Calculated properties

With r²SCAN with HSE06 band edges, we obtain for the Si(110)/LaSi interface, with interfacial Ga (remark: this method failed its lab check) an electron barrier height of 0.56 eV and a hole barrier height of 0.56 eV.
Calculations on the Si(001)/CaSn3 interface with r²SCAN with HSE06 band edges (remark: this method failed its lab check) yield an electron barrier height of 0.24 eV and a hole barrier height of 0.88 eV.
With r²SCAN with HSE06 band edges, we obtain for the ZnO(0001)/LaSe interface (remark: this method failed its lab check) an electron barrier height of -0.91 eV and a hole barrier height of 3.41 eV.
Calculations on 1L SnS2 in contact with Td-WTe2 with r²SCAN+rVV10 with HSE06 band edges (remark: this method failed a lab check: a barrier's change between two contacts, against spectra) yield an electron barrier height of 0.26 eV and a hole barrier height of 2.203 eV.
With r²SCAN+rVV10 with HSE06 band edges, we obtain for a tetragonal ZrAl3(001) contact on cubic ZnS(110) (remark: this method failed a lab check: a barrier's change between two metals on one substrate) an electron barrier height of 1.22 eV and a hole barrier height of 2.18 eV.
With r²SCAN+rVV10 with HSE06 band edges, we obtain for 1L MoTe2 in contact with VN(100) (remark: this method failed a lab check: a barrier's change between two contacts, against spectra) an electron barrier height of 0.339 eV and a hole barrier height of 1.036 eV.
Calculations on 1L HfS2 in contact with Ti(11-20) with r²SCAN+rVV10 with HSE06 band edges (remark: the sheet didn't stay whole; this method failed a lab check: a barrier's change between two contacts, against spectra) yield an electron barrier height of 0.645 eV and a hole barrier height of 1.408 eV.
Calculations on ZrNi on AlGaN2(0001) with r²SCAN with HSE06 band edges (remark: this method failed its lab check) yield an electron barrier height of 1.41 eV and a hole barrier height of 2.78 eV.